Task: estimate the optB86b-vdW result for Cd on the Bi site (Cd_Bi) in hexagonal Bi2Ge3O9 in P63/m, No. 176 (substituted fraction x = 1/4).
Answer: net spin magnetisation per cell 0.960 Bohr magnetons and maximum local spin moment 0.135 Bohr magnetons

Q: What does DFT-r2SCAN give for Sn on the As site (Sn_As) in monoclinic As4Ca5P4 in C2/m, No. 12 (substituted fraction x = 1/8) (remark: doubtful: the moment doesn't fit the electron count, so bands are partly filled on this k-mesh)?
A: The net spin magnetisation per cell is 0.778 Bohr magnetons and the maximum local spin moment is 0.149 Bohr magnetons.

Task: estimate the r²SCAN+D3(BJ) result for Na on the Ba site (Na_Ba) in cubic Ba2InO6Os in Fm-3m, No. 225 (substituted fraction x = 1/6) (remark: not the ground state).
Answer: net spin magnetisation per cell 8 Bohr magnetons and maximum local spin moment 1.497 Bohr magnetons

Task: estimate the DFT-r2SCAN result for Zn on the Si site (Zn_Si) (site 1 of 2) in β-FeSi2 (substituted fraction x = 1/16).
Answer: net spin magnetisation per cell 2 Bohr magnetons and maximum local spin moment 1.402 Bohr magnetons

Task: estimate the DFT-PBEsol result for Ru on the Sr site (Ru_Sr) in tetragonal O4SnSr2 in P42/ncm, No. 138 (substituted fraction x = 1/8).
Answer: net spin magnetisation per cell 4 Bohr magnetons

Task: estimate the DFT-r2SCAN result for Zn on the Al site (Zn_Al) in rhombohedral AlCoIrTa in R3m, No. 160 (substituted fraction x = 1/8) (remark: doubtful).
Answer: net spin magnetisation per cell 0.260 Bohr magnetons and maximum local spin moment 1.671 Bohr magnetons

Q: What does DFT-r2SCAN give for H substituting for O (site 1 of 6) in TaNbO5 in C2 (1 in 20)?
A: The net spin magnetisation per cell is 1 Bohr magnetons.

Q: What does DFT-PBEsol give for Ge substituting for Al (next to 3 P and 1 Sb) in Ga2Al2P3Sb in P3m1 (12.5% Ge) (remark: doubtful)?
A: The net spin magnetisation per cell is 0.238 Bohr magnetons and the maximum local spin moment is 0.035 Bohr magnetons.

Q: What does DFT-r2SCAN give for a neutral missing La atom (V_La) in monoclinic LaNbO4 in P2/c, No. 13 (24-atom host supercell)?
A: The net spin magnetisation per cell is 3 Bohr magnetons and the maximum local spin moment is 0.494 Bohr magnetons.

Task: estimate the DFT-HSE06 result for a neutral Si vacancy (site 2 of 5) in SnSi11 in P31m (36-atom cell) (remark: doubtful).
Answer: net spin magnetisation per cell 0.252 Bohr magnetons and maximum local spin moment 0.036 Bohr magnetons

Task: estimate the revPBE0 result for a neutral missing Ge atom (V_Ge) in hexagonal GeSi2 in P63/mmc, No. 194 (36-atom host supercell).
Answer: net spin magnetisation per cell 2 Bohr magnetons and maximum local spin moment 0.198 Bohr magnetons

Task: estimate the DFT-r2SCAN result for V substituting for Ta in a sheet of TaW2S4Se2 (1 in 5) (remark: doubtful).
Answer: net spin magnetisation per cell 1.027 Bohr magnetons